We ran MVS on the Rh-Ni-Pt compound RhNi₂Pt₂ [C2/m] and found that its spin polarization near EF is -63.78 % and its highest spin magnetic moment among all atomic sites is 1.037 μ_B.